Computed values

rev-vdW-DF2 gives c-[C(C(C)(CH3))CHCHC(CH2)CHCH]* → c-[C(C(C)(CH2))CHCHC(CH2)CHCH]* + H* on Ru(0001) (remark: not checked against measurements) a reaction energy relative to isolated adsorbed species, without coadsorbate interactions of 0.04 eV.